Simulation summary

[HSE06 on r²SCAN geometries] InGaZnO4 (amorphous, quench rate = 270 K/ps), Ga atom (bonded to 4 O; 3.88 Å from the defect) at an O vacancy holding one H (charge +1; as H on metal; the missing O was bonded to 1 Ga and 3 Zn; nearest metals Ga at 1.8 Å, Zn at 2.1 Å, Zn at 2.3 Å, Zn at 2.8 Å and Zn at 2.9 Å) (remark: such values missed their lab check; a learned potential made the glass; the sign means little, as η is near 1): quadrupole coupling C_Q of ⁷¹Ga = 10.6 MHz